Calculated properties

Mo/o-Hf0.5Zr0.5O2/Mo stack in short circuit ((001)-oriented Pca2_1 film, (110)-oriented metal), 8 cation planes thick, ordered alloy, bcc Mo strained to fit the film, abrupt single-domain model, polarization counted from cubic fluorite, with 1/2 O added and 1/2 H added for each outermost cation at its top interface, polarized toward the top interface / PBEsol on r2SCAN+rVV10 geometries (remark: not checked against measurements; includes any change in the interface's reconstruction) / energy change from the stoichiometric interface (relative to O2 and H2 at 0 K, uncorrected) -4.47 eV per OH added